First-principles data

According to ωB97M-V//ωB97X-D3(BJ) (ωB97X-V for some structures), the reactant complex of the gas-phase oxidative addition MoCp(CO)(NO) + HCl → MoHCpCl(CO)(NO) (calculated as a singlet) (remark: not checked against measurements) has a H − H(separated reactants) at 298 K of -70.3 kJ/mol.
According to binary-encounter-Bethe (BEB) theory on Hartree-Fock orbitals with an ωB97M-V threshold, gaseous AsO2I (name: iododioxoarsenic) (remark: not checked against measurements) has an electron-impact total ionization cross section (TICS) at 12 eV of 0.156 Å², an electron-impact total ionization cross section (TICS) at 15 eV of 1.20 Å², an electron-impact total ionization cross section (TICS) at 20 eV of 3.39 Å², an electron-impact total ionization cross section (TICS) at 30 eV of 6.48 Å², an electron-impact total ionization cross section (TICS) at 50 eV of 9.02 Å² and an electron-impact total ionization cross section (TICS) at 70 eV of 9.60 Å².
At the a mean-field microkinetic model on RPBE//rev-vdW-DF2 (worse than guessing on published processes) level, thermal ALD of Mo on Mo(110) from Mo(N(CH3)2)4, then NH3, then H2 (doses: 10 Pa for 2 s then 100 Pa for 10 s then 100 Pa for 10 s, with 5 s purges) (remark: this model missed its lab check; the model has no sink for the precursor's carbon, so any that stays limits growth; saturation is unsure, as dense layers rebuild the surface; no growth of Mo, with solid Mo2C favoured; that may be false, as this functional puts deposition too far uphill) shows a net Mo loading per cycle at T = 100 °C of 0.00 atoms/nm², a net Mo loading per cycle at T = 200 °C of 0.00 atoms/nm², a net Mo loading per cycle at T = 300 °C of 0.00 atoms/nm² and a net Mo loading per cycle at T = 400 °C of 0.00 atoms/nm².
At the RPBE//rev-vdW-DF2 level, Ta(CH$_3$O) adsorbed on the Si-terminated TaSi$_2$(10$\bar{1}$2) surface (remark: the same calculation in rev-vdW-DF2 missed its lab check) shows an E$_{form}$ using solid Ta and CH$_4$, H$_2$O and H$_2$ gases as references of -0.10 eV.
According to B2GP-PLYP-D3(BJ)//ωB97X-D3(BJ), the gas-phase dissociative ionization e⁻ + SiMe2(OEt) → SiMe2 + OEt⁺ (rearranged) + 2 e⁻ (remark: not checked against measurements) has a thermodynamic energy threshold E$_{thr}$ at 0 K of 10.11 eV.
According to DFT-r2SCAN, an O atom (bonded to 1 In and 2 Ga at 1.81 to 2.15 Å) in a-InGaZnO$_4$ (cooling rate 3 K/ps) (pristine, quenched model 5) (remark: such values missed their lab check; a learned potential made the glass) has a ¹⁷O quadrupolar coupling constant C_Q of 5.17 MHz and a quadrupolar asymmetry parameter η$_Q$ of 0.48.
According to optB88-vdW//rev-vdW-DF2, the reaction C2H2* → 2 CH* on Si-terminated hexagonal MoSi2(10-11) (remark: not checked against measurements) has a Δ$_r$E for separately adsorbed species of 0.26 eV.
According to r2SCAN ΔSCF, an O atom (neighbours In at 2.12 Å (which has 5 O), Zn at 2.15 Å (4 O), In at 2.17 Å (6 O), In at 2.29 Å (6 O)) in amorphous oxide with a metal composition of In:Ga:Zn = 3:1:2 (pristine, quenched model 6) (remark: not checked against measurements; a learned potential made the glass) has a ΔBE(O 1s) relative to the O mean in the defect-free film of -0.09 eV.
According to RPBE//rev-vdW-DF2, Mo(cyclo[CCHCHCHCHCH])(C6H6) adsorbed on Mo/N-terminated β-Mo2N(001) (remark: the same calculation in rev-vdW-DF2 missed its lab check) has a formation energy, ΔE$_{form}$, using solid Mo, CH$_4$ gas and H$_2$ gas as references of 14.64 eV.
At the transition-state theory on r2SCAN+rVV10 level, the reaction N-InMe2* + NH3 → N-InMe(NH2)* + CH4 (co-reactant's ligand exchange; following N-H* + InMe3 → N-InMe2* + CH4; the grafted In is bonded to one N and two NH2 of the surface) on β-Si$_3$N$_4$(0001), surface coverage 6.0 NH$_2$ nm⁻² and 6.0 NH nm⁻² (1.50 nm² surface cell) (remark: this method missed its lab check on barriers) shows a log₁₀ of the rate of crossing the barrier from the gas, per free site, in s⁻¹, at p = 1 Torr and T = 100 °C of -8.6, a log₁₀ of the rate of crossing the barrier from the gas, per free site, in s⁻¹, at p = 1 Torr and T = 200 °C of -6.3, a log₁₀ of the rate of crossing the barrier from the gas, per free site, in s⁻¹, at p = 1 Torr and T = 300 °C of -4.7, a log₁₀ of the rate of crossing the barrier from the gas, per free site, in s⁻¹, at p = 1 Torr and T = 400 °C of -3.6, a log10 k$_{ads}$→TS (k in s⁻¹) at 100 °C of -3.2 and a log10 k$_{ads}$→TS (k in s⁻¹) at 200 °C of 0.1.
According to DFT-r2SCAN, the V$_{\mathrm{In}}$-Sn$_{\mathrm{In}}$ complex in zinc-blende InP (in the lowest-energy configuration along its migration path) (remark: this method missed its lab check) has a relaxation volume for q = -2, E$_F$ at the VBM of -21.8 Å³ and a defect relaxation volume in charge state -2 at E$_F$ = E$_{CBM}$ of -49.2 Å³.
According to ωB97M-V//ωB97X-D3(BJ), gaseous Rh(PF3) (name: (trifluorophosphine)rhodium) (remark: not checked against measurements) has an IP_vert of 8.14 eV and an adiabatic ionization potential of 7.76 eV.
At the r2SCAN ΔSCF on r2SCAN+rVV10 geometries level, an S atom (in a molecule with no bond to the surface; bonded to H and C; accepting an H bond from O) of intact adsorbed PhSH on SiO$_2$(101) (α-cristobalite, single SiOH: 4.9 nm⁻²) (0.61 nm⁻² coverage) (remark: not checked against measurements) shows a core-level S 2p3/2 binding-energy shift (relative to S bonded to H and C in gaseous PhSH) of -0.17 eV, an initial-state part of the S 2p3/2 shift (relative to S bonded to H and C in gaseous PhSH) of 0.52 eV and a final-state (screening) part of the S 2p3/2 shift (relative to S bonded to H and C in gaseous PhSH) of -0.69 eV.
According to DFT-HSE06, Ti on Ga's site in wurtzite GaN (P63mc) (charge 0, spin 1/2, about Cs symmetry, nucleus: Ga with 4 N at 1.93 to 1.95 Å, 3.23 Å from the atom with the most spin, mean of 2 alike) has a ⁶⁹Ga quadrupole coupling constant of 3.08 MHz, an electric field gradient asymmetry parameter of 0.43, a net spin within the atom's Voronoi cell of 0.006 electrons, a spin-up minus spin-down s occupation in the atom's PAW sphere of 0.003 electrons and a p-orbital spin population in the atom's PAW sphere of 0.003 electrons.
At the transition-state theory on PBE0-D3(BJ) level, the gas-phase reaction GaMe2(iPr) → GaHMe2 + propene (remark: not checked against measurements) shows a decadic logarithm of k∞ in s⁻¹ at a temperature of 200 °C of -3.5, a decadic logarithm of k∞ in s⁻¹ at a temperature of 300 °C of -0.7 and a decadic logarithm of k∞ in s⁻¹ at a temperature of 400 °C of 1.3.
At the PBE0-D3(BJ)//ωB97X-D3(BJ) level, the unimolecular decomposition of CF$_3$NO(g) to CF$_3$N(g) and O(g) (parent molecule: trifluoronitrosomethane) (remark: not checked against measurements) shows a bond dissociation energy at 0 K of 4.86 eV.
At the LC-ωPBE-D3(BJ)/SMD//B3LYP-D4 with no outer waters and a literature proton hydration energy level, the aqueous-phase reaction CH$_2$N$_4$ = CHN$_4$⁻ + H⁺ (ligand, in any protonation state: tetrazolate) (remark: the same calculation in ωB97M-V/SMD missed its lab check; the method's mean absolute error on like measurements is 3.8 log units) shows an acid dissociation constant (pKa) at 25 °C of 9.5.
At the DFT-r2SCAN level, an In atom (bonded to 5 O; to 6 O without the defect; 2.64 Å from the defect) at an O vacancy (charge 0; the missing O was bonded to 3 In and 1 Ga; nearest metals In at 2.1 Å, In at 2.1 Å, Ga at 2.2 Å, In at 2.4 Å and In at 2.6 Å) in amorphous oxide with a metal composition of In:Ga:Zn = 3:1:1 (remark: not checked against measurements; a learned potential made the glass; it may ionize in a larger cell; with the core hole its sign may differ) shows a ΔE$_B$(In 1s, initial state) with respect to the pristine-film In average of 0.56 eV and an initial-state In 1s core-level binding energy shift relative to the same atom in the defect-free structure of 0.38 eV.
According to r2SCAN+rVV10, an F atom (bonded to C; F-C 1.35 Å; one of 3 alike) of intact adsorbed hexafluoroacetylacetone (enol) on clean C54-TiSi$_2$(001) slab (0.64 nm⁻² coverage) (remark: the thin slab distorts; the surface is metastable, as it has a lower form) has a height relative to the topmost heavy atom of the surface before adsorption of 3.1 Å.
At the DFT-PBEsol level, the Σ3 (33-2)/(-1 -1 14)[1-10] asymmetric tilt grain boundary in bcc W (remark: not checked against measurements) shows a work of separation, W$_{sep}$ of 6.65 J/m2.
According to HSE06 on r2SCAN geometries, an In atom (bonded to 4 O at 2.02 to 2.09 Å) in amorphous oxide with a metal composition of In:Ga:Zn = 4:1:1 (pristine, quenched model 4) (remark: such values missed their lab check, which had only other elements; a learned potential made the glass) has a C_Q (e²qQ/h) of ¹¹⁵In of -158 MHz.
At the r2SCAN+rVV10 level, ZrO$_2$ in the polar orthorhombic Pca2_1 structure with Ga replacing 3.12% and Sc replacing 3.12% of the cations, charge-balanced by vacancies on 1.56% of the O sites (zero pressure, one Zr$_{30}$GaScO$_{63}$ SQS) shows a mean Z* of Ga of 3.44 e, a mean Z* of Zr of 5.34 e, a mean Z* of Sc of 4.02 e and a mean Z* of O of -2.66 e.
At the DFT-r2SCAN level, rock salt AlN with Be on 4.17% of the cation sites and Hf on 4.17% of the cation sites (stress-free, one quasi-random Al44Be2Hf2N48 cell) (remark: the same calculation in HSE06 missed its lab check) shows a computed VBM–CBM gap (counting any defect levels) of 3.61 eV.
According to DFT-r2SCAN, migration of the N interstitial in HfZrO$_4$ (Pc, No. 7) (an ordered alloy, path: the lowest for long-range travel along one line, charge -3) (remark: a rival form or path lies close; not checked against measurements) has a lowest eigenvalue of the saddle-point elastic dipole tensor relative to the orientation-averaged ground state (positive for lattice expansion) of -10.2 eV, a middle eigenvalue of ΔP = P$_{saddle}$ − ⟨P$_{ground}$ state⟩, with ⟨ ⟩ the average over orientations (positive for lattice expansion) of -7.5 eV and a maximum eigenvalue of the elastic dipole difference P$_{saddle}$ − ⟨P$_{gs}$⟩, with ⟨ ⟩ the average over orientations (positive = expansive) of 5.1 eV.
According to HSE06//r2SCAN+rVV10, aminated m-HfO$_2$(001) (initially 3.8 μ-NH$_2$ nm⁻² and 3.8 μ-OH nm⁻²) at an adsorbed HF coverage of 1.9 nm⁻² (1.05 nm² surface cell) (remark: a rebuilt layer, which a real surface needn't reach; the starting surface has a lower form) has a valence band edge of the slab, referenced to the vacuum level of -5.90 eV and a conduction band edge position of the slab vs. vacuum of -0.69 eV.
At the r2SCAN+rVV10 level, a single Ca adatom on suspended graphene with a six-atom vacancy formed by removing one hexagonal ring (remark: not checked against measurements; the atom falls into the opening, which then holds it; leaving the opening costs more) shows an energy barrier for passing through the monolayer from the landing site of 0.00 eV.
At the r2SCAN on r2SCAN+rVV10 geometries level, the reaction Si-Si + HF → Si-F + H-Si of one molecule with one Si-Si bond in amorphous hydrogenated silicon with 10 at.% hydrogen content (simulated as H$_{12}$Si$_{108}$) (attack on Si bonded to 4 Si at one representative 2.36 Å bond, displacing Si bonded to 4 Si at 88°, 102° and 111° to the breaking bond) (remark: the same calculation in r2SCAN+rVV10 missed its lab check on reaction energies; a learned potential made the glass; other bonds change too; some cells of the glass have a lower form) shows an energy of reaction from the separated gas molecule and glass, negative when energetically favored of 0.26 eV.
At the PBE0-D4//rev-vdW-DF2 level, Nb$_4$F$_{20}$ in solid form (C2/m phase, molecular solid, 1 formula unit in each primitive cell) (remark: the same calculation in rev-vdW-DF2 missed its lab check on differences between like compounds; melting and decomposition are ignored) shows a log10 of the vapor pressure in Pa at -25 °C of 0.5, a log10 of the vapor pressure in Pa at 25 °C of 3.8, a log10 of the vapor pressure in Pa at 75 °C of 6.2 and a T$_{sub}$ at a vapor pressure of 1 Torr of 270 K.
According to rev-vdW-DF2, SiF$_2$N(CH$_3$)$_2$* dissociation to N(CH$_3$)$_2$* + SiF$_2$* on Si-terminated WSi$_2$(112) (tetragonal phase) (remark: not checked against measurements) has a Δ$_r$E for separately adsorbed species of 0.44 eV.
According to transition-state theory on optB88-vdW//r2SCAN+rVV10 (no better than guessing on published processes), the initial uptake of MoO2Cl2 after the inhibitor (dimethylamino)trimethylsilane (100 Pa; a full layer wherever it stays) on bare Mo(110) versus dried amorphous SiO2, with strained, exposed Si and 1.4 free OH per nm² (precursor at 10 Pa) (remark: r2SCAN+rVV10 missed its lab check on sticking probabilities; first steps on ideal surfaces, not a film's selectivity; one patch of a glass that a learned potential made; the slab has a lower form; this approach missed its lab check on selectivity; uptake on Mo(110) may be too high) has a log10 of the uptake rate on Mo(110) over that on dried SiO2 (250 °C) of 4.9.
At the LAK ΔSCF on r2SCAN geometries level, an O atom (neighbours Ga at 1.84 Å (which has 4 O), Ga at 1.90 Å (4 O), Ga at 2.01 Å (5 O); 3.74 Å from the defect) at interstitial H (charge -1; as H on metal; nearest metals Ga at 1.5 Å, Ga at 1.9 Å, Ga at 2.9 Å, Ga at 3.2 Å and Ga at 3.3 Å) in amorphous Ga$_2$O$_3$ (remark: not checked against measurements; a learned potential made the glass; usually not the lowest form at this charge; without the cell's charged background, about 0.2 eV higher per unit of positive charge) shows a ΔBE(O 1s) relative to the O mean in the defect-free film of -0.01 eV.
According to DFT-r2SCAN, CoSi$_2$ (Fm$\bar{3}$m, No. 225) (fluorite phase, relaxed tensile test along [100], constant confining pressure of 4 GPa, σ and ε referenced to the hydrostatically compressed crystal) (remark: run without spin, though a magnetic state lies lower at the highest stress; past the first instability in r2SCAN) has a lateral strain ε$_{lat}$ parallel to [010] at 30% axial extension of -7.9 %, a lateral strain ε$_{lat}$ parallel to [010] at 32.5% axial extension of -8.2 %, a lateral strain ε$_{lat}$ parallel to [010] at 35% axial extension of -8.5 %, a lateral strain ε$_{lat}$ parallel to [010] at 37.5% axial extension of -8.8 %, a lateral strain ε$_{lat}$ parallel to [010] at 40% axial extension of -9.1 % and a lateral strain ε$_{lat}$ parallel to [010] at 42.5% axial extension of -9.3 %.